[r2SCAN] Au4InSnBi2 (space group Imma, #74): imaginary part of the interband dielectric function at 3 eV = 5.8, imaginary part of the interband dielectric function at 5 eV = 3.3
[r2SCAN] GaHfS (space group P4/nmm, #129): imaginary part of the interband dielectric function at 0.5 eV = 20, imaginary part of the interband dielectric function at 0.75 eV = 13, imaginary part of the interband dielectric function at 1 eV = 7.3, imaginary part of the interband dielectric function at 1.25 eV = 7.0, imaginary part of the interband dielectric function at 1.5 eV = 13, imaginary part of the interband dielectric function at 2 eV = 10
[r2SCAN] LaIn6Sn (space group Cmmm, #65): imaginary part of the interband dielectric function at 0.5 eV = 169, imaginary part of the interband dielectric function at 0.75 eV = 78, imaginary part of the interband dielectric function at 1 eV = 62, imaginary part of the interband dielectric function at 1.25 eV = 49, imaginary part of the interband dielectric function at 1.5 eV = 33, imaginary part of the interband dielectric function at 2 eV = 18
[r2SCAN] ordered SrAu3In0.5Al0.5 (space group C2/m, #12): imaginary part of the interband dielectric function at 0.5 eV = 83, imaginary part of the interband dielectric function at 0.75 eV = 41, imaginary part of the interband dielectric function at 1 eV = 33, imaginary part of the interband dielectric function at 1.25 eV = 32, imaginary part of the interband dielectric function at 1.5 eV = 20, imaginary part of the interband dielectric function at 2 eV = 13